Calculated properties

| formula | case | method | result |
|---|---|---|---|
| the reactant complex of the gas-phase protolysis Ti(CH3O)3F + CH3OH → Ti(CH3O)4 + HF | singlet | ωB97X-D3(BJ) | H-F distance (bond that the reaction forms) 3.15 Å; H-F Mayer bond order (bond that the reaction forms) 0.00 |
| exit-channel complex of the protolysis Ir(CH3O)2F4(g) + CH3OH(g) → Ir(CH3O)3F3(g) + HF(g) | spin quartet | ωB97X-D3(BJ) | H-F distance (bond that the reaction forms) 0.95 Å; H-F Mayer bond order (bond that the reaction forms) 0.91 |
| the reactant complex of the gas-phase protolysis PtF6 + HI → PtF5I + HF | triplet | ωB97X-D3(BJ) | H-F distance (bond that the reaction forms) 2.60 Å; H-F Mayer bond order (bond that the reaction forms) 0.00 |
| the transition state of the gas-phase silylation WOF4 + SiHCl3 → WO(SiCl3)F3 + HF | singlet path | ωB97X-V | H-F distance (forming bond) 1.20 Å; H-F Mayer bond order (forming bond) 0.37 |
| Ru(OH)2F3 + H2O → Ru(OH)3F2 + HF protolysis transition state in the gas phase | on the doublet potential energy surface | ωB97X-D3(BJ) | H-F distance (forming bond) 1.17 Å; H-F Mayer bond order (forming bond) 0.46 |
| InF3 + SiHCl3 → In(SiCl3)F2 + HF silylation transition state in the gas phase | on the singlet potential energy surface | ωB97X-D3(BJ) | H-F distance (forming bond) 1.10 Å; H-F Mayer bond order (forming bond) 0.53 |
| the gas-phase protolysis MoF6 + HBr → MoBrF5 + HF | - | ωB97X-D3(BJ) | H-F distance (new bond in the second product) 0.93 Å; H-F Mayer bond order (new bond in the second product) 0.97 |